DFT results

Vac_S⁰ (site 1 of 2) in BiY₆As₂S₃ (P1̄) (36-atom cell, chemical potentials of the pure elements) was studied in PET-MAD-S 1.6 (machine-learned potential), where its defect formation energy equals 4.5 eV.
YPd₇Si₂ (yttrium palladium silicide) (I4/mmm) was studied in SCAN+rVV10, where its density of states within about 0.4 eV of the Fermi energy equals 0.286 states/eV per atom.